DFT results

1. lead molybdenum fluoride PbMoF6 [R-3]: HSE06 max. atomic spin moment ms 1.290 μ_B